compound  symmetry  system  method  shortest He-Si distance [Å]  shortest He-Rh distance [Å]  distance of He from the nearest ideal Rh site (a vacated one) [Å]
RhSi  Pnma  He trapped at a vacancy of Rh, He next to 6 Si and 4 Rh  r2SCAN  2.38  2.81  0.14